DFT results

compound & space group & functional & remark & energy of mixing from CsCdCl3 and CsHgCl3 in the Pm-3m structure [meV/atom] \\
\hline
Cs$_2$CdHgCl$_6$ & Fm$\bar{3}$m, No. 225 & RPBE & doubtful: the cell and its end members may not have kept one structure & 2.383 \\